Simulation summary

When a vacancy on the zirconium sublattice in m-ZrO₂ (charge -1, spin 1/2, about C1 symmetry, nucleus: Zr with 7 O at 2.03 to 2.29 Å, 3.13 Å from the atom with the most spin) is calculated with HSE (remark: the state is in doubt; the isotropic part is numerically unsure by about 3 MHz; the isotropic part lacks core polarization), the ⁹¹Zr isotropic hyperfine coupling constant is 3.38 MHz.